First-principles data

- N on O's site near the interface of amorphous HfO2 on amorphous SiO2, 1.3 Å into the amorphous HfO2 from interface 1, at a site bonded to 3 Hf: r2SCAN meta-GGA (remark: one site in one model; a metastable level in HSE06; the same calculation in HSE06 missed its lab check) (0/-1) charge transition level above the VBM of amorphous HfO2 1.21 eV
- an O vacancy with added H near the interface of amorphous HfO2 on amorphous Al2O3, 0.9 Å into the amorphous Al2O3 from interface 1: r2SCAN meta-GGA (remark: one site in one model; a metastable level in HSE06; the glass itself may hold the carrier; includes a wider rearrangement of the stack; the same calculation in HSE06 missed its lab check) (0/-1) charge transition level above the VBM of amorphous HfO2 3.69 eV